[PBEsol on HSE06 geometries] 4H-silicon carbide, cobalt interstitial (Co_{i}), 4H polytype, charge +1, spin 1, about C3v symmetry, nucleus: Si with 4 C at 1.81 to 1.98 Å and 1 Co at 2.12 Å, 2.12 Å from the atom with the most spin, mean of 3 alike: net spin on the atom (in its Voronoi cell) = 0.015 electrons
[r2SCAN on HSE06 geometries] Si (silicon), antimony–vacancy pair (Sb_{Si}–V_{Si}), charge -2, spin 1/2, about D3d symmetry, nucleus: Si with 4 Si at 2.36 Å, 3.84 Å from the atom with the most spin, mean of 6 alike (remark: probably depends on the cell's size; sensitive to the k-mesh): net spin on the atom (in its Voronoi cell) = 0.003 electrons
[PBEsol on HSE06 geometries] β-silicon nitride, carbon dopant on a silicon site (C_{Si}), charge -1, spin 1/2, about C1 symmetry, nucleus: Si with 4 N at 1.72 to 1.77 Å, 3.0 Å from the atom with the most spin (remark: this charge is never the stable one): net spin on the atom (in its Voronoi cell) = 0.025 electrons
[PBEsol on HSE06 geometries] rutile SnO2 (P42/mnm), N on O's site, charge +2, spin 1/2, about C1 symmetry, nucleus: Sn with 6 O at 2.04 to 2.09 Å, 4.31 Å from the atom with the most spin (remark: this charge is never the stable one): net spin on the atom (in its Voronoi cell) = 0.000 electrons
[DD-PBE0 on HSE06 geometries] monoclinic hafnia (P21/c, #14), iron interstitial (Fe_{i}), charge -1, spin 1/2, about C1 symmetry, nucleus: Hf with 7 O at 2.05 to 2.30 Å and 1 Fe at 2.62 Å, 2.62 Å from the atom with the most spin: net spin on the atom (in its Voronoi cell) = -0.077 electrons
[r2SCAN on HSE06 geometries] GaAs (gallium(III) arsenide), vacancy-hydrogen pair (V_{As}–H_{i}), charge -1, spin 1/2, about C1 symmetry, nucleus: Ga with 3 As at 2.49 to 2.67 Å, 1 Ga at 2.73 Å and 1 H at 2.77 Å, 3.62 Å from the atom with the most spin (remark: this charge is never the stable one): net spin on the atom (in its Voronoi cell) = 0.040 electrons
[DD-PBE0 on HSE06 geometries] alpha-quartz silicon dioxide (P3221, #154), platinum dopant on a silicon site (Pt_{Si}), charge +1, spin 1/2, about C2 symmetry, nucleus: Si with 4 O at 1.60 to 1.62 Å, 5.63 Å from the atom with the most spin, mean of 2 alike (remark: the ground state is unsure): net spin on the atom (in its Voronoi cell) = 0.000 electrons
[DD-PBE0 on HSE06 geometries] monoclinic HfZrO4 (HZO) (Pc, #7), hafnium-site vacancy (V_{Hf}), polar orthorhombic phase, Hf and Zr in alternate (001) planes, charge -3, spin 1/2, about C1 symmetry, nucleus: Hf with 7 O at 2.02 to 2.24 Å, 2.11 Å from the atom with the most spin (remark: this charge is never the stable one): net spin on the atom (in its Voronoi cell) = -0.011 electrons
[r2SCAN on HSE06 geometries] C-type yttria, oxygen-site vacancy (V_{O}), charge -1, spin 1/2, about C1 symmetry, nucleus: Y with 5 O at 2.25 to 2.37 Å, with the most spin: net spin on the atom (in its Voronoi cell) = 0.270 electrons
[DD-PBE0 on HSE06 geometries] zinc-blende SiGe, phosphorus-vacancy pair (P_{Si}–V_{Si}), an ordered alloy, charge 0, spin 1/2, about C1 symmetry, nucleus: Si with 4 Ge at 2.40 to 2.49 Å, 5.81 Å from the atom with the most spin (remark: the ground state is unsure): net spin on the atom (in its Voronoi cell) = 0.038 electrons